Computed values

| compound | symmetry | case | theory | result |
|---|---|---|---|---|
| Na2LiInBr2Cl4 | P1 | -0.8% uniaxial strain along [100] | PET-OMat-S (machine-learned potential) | strain energy per atom 0.153 meV/atom; σ_uniaxial (tensile > 0) -0.218 GPa |
| Al₂Ge | P-3m1, no. 164 | - | BEEF-vdW | mean atomic volume 20 Å^3/atom |